| Compound | Symmetry | Case | Method | WF [eV] |
|---|---|---|---|---|
| Re₃Pt₄(101̄0) slab | No. 176 | - | r²SCAN | 4.85 |
| Zr3Ni | Pnma | (010) surface, no spin | r²SCAN | 2.99 |
| Na₂CuAl₄Si₂(001) slab | No. 139 | - | r²SCAN | 2.25 |
| Y3Bi2O | P4/nmm | (110) surface | r²SCAN | 2.98 |
| lutetium tritelluride(001) slab | No. 2 | - | r2SCAN+rVV10 | 6.22 |
| PrRu₂Si₂(110) slab | No. 70 | - | r²SCAN | 4.08 |
| BaPt12 | I4/mmm | (310) surface | r²SCAN | 4.98 |
| BaCo₂P₄(321) slab | No. 139 | - | r²SCAN | 3.54 |
| Sc2B3C | Imm2 | (110) surface | r²SCAN | 3.69 |
| Sc2GaSi2 | P4/mbm | (201) surface | r²SCAN | 4.01 |
| Sr₃Ca₂Pb₃(101̄2) slab | No. 193 | - | r²SCAN | 3.11 |
| TmV₁₇B₃₆(001) slab | No. 65 | - | r²SCAN | 3.15 |